Computed values

With r2SCAN ΔSCF on r2SCAN+rVV10 geometries, we obtain for an N atom (bonded to 2 C and Si, and to Ga of the surface) of intact adsorbed SiH(NMe2)3 on bare GaAs (110) substrate (θ = 0.74 nm⁻²) (remark: not checked against measurements) a N 1s XPS chemical shift vs. gas-phase SiH[N(CH3)2]3 (N bonded to 2 C and Si) of 0.59 eV, a N 1s BE shift (initial-state only, vs. N bound to 2 C and Si in (Me2N)3SiH gas) of 2.64 eV and a screening contribution to the N 1s binding-energy shift relative to N bonded to 2 C and Si in tris(dimethylamino)silane vapour of -2.05 eV. With RPBE ΔSCF on r2SCAN+rVV10 geometries, we obtain for an N atom (bonded to 2 C and Zr, and to Si of the surface; one of 2 alike) of intact adsorbed Zr(NEtMe)4 on pristine NiSi(010) in the Pnma setting with b as the smallest lattice parameter (θ = 0.44 nm⁻²) (remark: not checked against measurements; the thin slab distorts; the surface is metastable, as it has a lower form; partly dissociated, with a bond stretched by over 18%) a core-level N 1s binding-energy shift (relative to N bonded to 2 C and Zr in gaseous Zr(NEtMe)4, after adding the adsorbate-free surface's work function) of 0.84 eV. With PBEsol ΔSCF on r2SCAN+rVV10 geometries, we obtain for an N atom (bonded to H and 2 C, and to Zr of the surface) of intact adsorbed HNMe2 on pristine (-111) facet of m-ZrO2 (θ = 0.75 nm⁻²) (remark: not checked against measurements) a N 1s CLS vs. N bonded to H and 2 C in gas-phase HNMe2 of 0.16 eV. With RPBE ΔSCF on r2SCAN+rVV10 geometries, we obtain for an N atom (in C10H31N5Ta, which has no bond to the surface; bonded to 2 C and Ta; N-C 1.45 Å, N-Ta 1.99 Å; one of 3 alike) of reacted Ta(NMe2)5 (turned into C10H31N5Ta (with H from the slab, with no bond to the surface)) on Ru(0001), with a full layer of H in fcc hollows (coverage 0.99 per nm²) (remark: not checked against measurements; other products may be lower; the hole is probably overscreened in this small cell; a charge-transfer final state, so the main line may lie higher) a core-level N 1s binding-energy shift (relative to N bonded to 2 C and Ta in gaseous Ta(NMe2)5, a mean over 5 such atoms, after adding the adsorbate-free surface's work function) of 1.90 eV. Calculations on a complex of a H interstitial defect and a vacancy on the N sublattice in hexagonal BN (at the measured lattice, charge 0, atom: N with 3 B at 1.46 to 1.51 Å, 2.4 Å from the defect) with HSE06 ΔSCF on r2SCAN geometries (remark: such values missed their lab check) yield a N 1s BE shift vs. pristine crystal of 0.16 eV. With r2SCAN ΔSCF, we obtain for a complex of a substitutional Zr impurity at the Al site and a substitutional Mg impurity at the Al site in wurtzite AlN (charge 0, atom: N with 2 Al at 1.86 Å, 1 Zr at 1.99 Å and 1 Mg at 2.07 Å, 2.0 Å from the defect) (remark: such values missed their lab check) a N 1s BE shift vs. pristine crystal of -0.40 eV, an initial-state contribution to the N 1s core-level shift relative to the perfect crystal of -0.12 eV and a ΔE_B(N 1s) due to final-state effects (vs. the pristine host) of -0.28 eV. Calculations on an N atom (bonded to 3 Ga at 1.81 to 1.88 Å; 3.0 Å from the defect's centre; 1.0 Å into the GaN from the interface at the N face (000-1) of GaN) at an N vacancy (charge +1; 3.3 Å into the GaN from the interface at the N face (000-1) of GaN) in a stack of Si3N4 on the polar faces of GaN with r2SCAN ΔSCF on HSE06 geometries (remark: atoms' shifts narrowly missed their lab check; one small model of the interface) yield a ΔBE(N 1s) vs. the interior average of defect-free GaN of -0.12 eV. Calculations on an N atom (bonded to O and Co, and to 3 Mo of the surface) of intact adsorbed Co(CO)3(NO) on bare Mo(110) (coverage 0.89 per nm²) with r2SCAN ΔSCF on r2SCAN+rVV10 geometries (remark: not checked against measurements) yield a N 1s BE shift (adsorbate-free surface WF added, ref. N bound to O and Co in Co(CO)3(NO) gas) of -5.00 eV, an initial-state part of the N 1s shift (relative to N bonded to O and Co in gaseous Co(CO)3(NO), after adding the adsorbate-free surface's work function) of -2.05 eV and a final-state (screening) part of the N 1s shift (relative to N bonded to O and Co in gaseous Co(CO)3(NO), after adding the adsorbate-free surface's work function) of -2.95 eV.